{"formula": "Sr₇Sn(BO₃)₆", "sg": "R3̄, no. 148", "xc": "r2SCAN shifted to the HSE06 gap", "onset of direct absorption at 1 per μm [eV]": 6.19, "theoretical onset above band gap [eV]": 0.49, "onset of direct absorption at 10 per μm [eV]": 7.13, "direct absorption at 589 nm [per μm]": 0.00, "efficiency of an ideal solar cell 0.5 μm thick by direct absorption [%]": 0.0}
{"formula": "Tl₂ThU₃O₁₂", "sg": "R3̄m, no. 166", "xc": "r2SCAN shifted to the HSE06 gap", "onset of direct absorption at 1 per μm [eV]": 4.10, "theoretical onset above band gap [eV]": 0.36, "onset of direct absorption at 10 per μm [eV]": 4.42, "direct absorption at 589 nm [per μm]": 0.00, "efficiency of an ideal solar cell 0.5 μm thick by direct absorption [%]": 0.0}
{"formula": "AgGaSiSe₄", "sg": "I4̄, no. 82", "xc": "r2SCAN+rVV10 shifted to the HSE06 gap", "onset of direct absorption at 1 per μm [eV]": 2.92, "theoretical onset above band gap [eV]": 0.27, "onset of direct absorption at 10 per μm [eV]": 3.28, "direct absorption at 589 nm [per μm]": 0.00, "efficiency of an ideal solar cell 0.5 μm thick by direct absorption [%]": 5.0}
{"formula": "Cs₂LaBiS₄", "sg": "P2/m, no. 10", "xc": "r2SCAN+rVV10 shifted to the HSE06 gap", "onset of direct absorption at 1 per μm [eV]": 3.04, "theoretical onset above band gap [eV]": 0.47, "onset of direct absorption at 10 per μm [eV]": 3.53, "direct absorption at 589 nm [per μm]": 0.00, "efficiency of an ideal solar cell 0.5 μm thick by direct absorption [%]": 3.6}
{"formula": "BaCuInF₇", "sg": "C2/c, no. 15", "xc": "r2SCAN shifted to the HSE06 gap", "onset of direct absorption at 1 per μm [eV]": 5.81, "theoretical onset above band gap [eV]": 0.39, "onset of direct absorption at 10 per μm [eV]": 7.63, "direct absorption at 589 nm [per μm]": 0.00, "efficiency of an ideal solar cell 0.5 μm thick by direct absorption [%]": 0.0}
{"formula": "K₂(OH)Br", "sg": "P2₁/m, no. 11", "xc": "r2SCAN shifted to the HSE06 gap", "onset of direct absorption at 1 per μm [eV]": 5.30, "theoretical onset above band gap [eV]": 0.12, "onset of direct absorption at 10 per μm [eV]": 6.59, "direct absorption at 589 nm [per μm]": 0.00, "efficiency of an ideal solar cell 0.5 μm thick by direct absorption [%]": 0.0}
{"formula": "Cs₃In₂Cl₉", "sg": "R3̄c, no. 167", "xc": "r2SCAN+rVV10 shifted to the HSE06 gap", "onset of direct absorption at 1 per μm [eV]": 5.10, "theoretical onset above band gap [eV]": 0.16, "onset of direct absorption at 10 per μm [eV]": 5.32, "direct absorption at 589 nm [per μm]": 0.00, "efficiency of an ideal solar cell 0.5 μm thick by direct absorption [%]": 0.0}
{"formula": "Ra2CdB6O12", "sg": "R-3", "xc": "r2SCAN shifted to the HSE06 gap", "onset of direct absorption at 1 per μm [eV]": 6.81, "theoretical onset above band gap [eV]": 0.77, "onset of direct absorption at 10 per μm [eV]": 7.85, "direct absorption at 589 nm [per μm]": 0.00, "efficiency of an ideal solar cell 0.5 μm thick by direct absorption [%]": 0.0}
{"formula": "Na₄MgU₃N₈", "sg": "R3̄m, no. 166", "xc": "r2SCAN shifted to the HSE06 gap", "onset of direct absorption at 1 per μm [eV]": 3.01, "theoretical onset above band gap [eV]": 0.33, "onset of direct absorption at 10 per μm [eV]": 3.39, "direct absorption at 589 nm [per μm]": 0.00, "efficiency of an ideal solar cell 0.5 μm thick by direct absorption [%]": 3.9}
{"formula": "NaAsBr₄", "sg": "C2/c, no. 15", "xc": "r2SCAN+rVV10 shifted to the HSE06 gap", "onset of direct absorption at 1 per μm [eV]": 3.55, "theoretical onset above band gap [eV]": 0.05, "onset of direct absorption at 10 per μm [eV]": 3.70, "direct absorption at 589 nm [per μm]": 0.00, "efficiency of an ideal solar cell 0.5 μm thick by direct absorption [%]": 1.0}
{"formula": "FrAtCl₂", "sg": "R3̄m, no. 166", "xc": "r2SCAN+rVV10 shifted to the HSE06 gap", "onset of direct absorption at 1 per μm [eV]": 3.44, "theoretical onset above band gap [eV]": 0.42, "onset of direct absorption at 10 per μm [eV]": 5.23, "direct absorption at 589 nm [per μm]": 0.00, "efficiency of an ideal solar cell 0.5 μm thick by direct absorption [%]": 1.3}
{"formula": "Gd₃NbO₇", "sg": "Pnma, no. 62", "xc": "r2SCAN shifted to the HSE06 gap", "onset of direct absorption at 1 per μm [eV]": 4.73, "theoretical onset above band gap [eV]": 0.34, "onset of direct absorption at 10 per μm [eV]": 5.24, "direct absorption at 589 nm [per μm]": 0.00, "efficiency of an ideal solar cell 0.5 μm thick by direct absorption [%]": 0.0}